DFT results

| crystal | space group | system | functional | density of states within about 0.4 eV of the Fermi level [states/eV per atom] |
|---|---|---|---|---|
| TaRhCu$_2$ | I$\bar{4}$m2 | neutral Cu vacancy (site 2 of 2), supercell size: 36 atoms | PBEsol | 0.558 |